First-principles data

We ran DFT (r2SCAN) on an O atom (bonded to 2 In and 2 Zn; 3.32 Å from the defect) at an O vacancy (charge 0; the missing O was bonded to 2 In, 1 Ga and 1 Zn; nearest metals Zn at 1.5 Å, In at 1.9 Å, Ga at 2.1 Å, In at 3.0 Å and Ga at 3.6 Å) in amorphous InGaZnO4 (cooled at 3 K/ps) (remark: not checked against measurements; a learned potential made the glass; includes a lasting rearrangement of the glass; with the core hole its sign may differ) and found that its initial-state O 1s core-level shift (CLS) from the mean O binding energy in the defect-free film is -0.29 eV and its O 1s binding energy shift in the initial-state approximation, relative to the same atom without the defect is 0.18 eV.